{"compound": "SbAsSe4", "space_group": "P1, No. 1", "method": "r2SCAN+rVV10", "mass density [g/cc]": 5.21, "decomposition energy (negative if stable) [meV atom⁻¹]": 17, "cohesion energy [eV per atom]": 2.94}
{"compound": "SbI2Cl", "space_group": "P1", "method": "r2SCAN+rVV10", "mass density [g/cc]": 4.39, "decomposition energy (negative if stable) [meV atom⁻¹]": 36, "cohesion energy [eV per atom]": 2.33}
{"compound": "Y2Zr2O7", "space_group": "P1", "method": "r2SCAN meta-GGA", "mass density [g/cc]": 5.45, "decomposition energy (negative if stable) [meV atom⁻¹]": 31, "cohesion energy [eV per atom]": 7.39}
{"compound": "K2Ba3Nb2Re2O13", "space_group": "C2/m, No. 12", "method": "r2SCAN meta-GGA", "mass density [g/cc]": 6.08, "decomposition energy (negative if stable) [meV atom⁻¹]": 127, "cohesion energy [eV per atom]": 5.82}